Calculated properties

When Cd5HgS3Te3 [Cm] is calculated with HSE, the average nearest-neighbor distance at the 4-coordinate Hg site is 2.690 Å.

We ran rev-vdW-DF2 on BiS3Sb3Te3 [Pm] and found that its E_f is -0.2 eV atom⁻¹.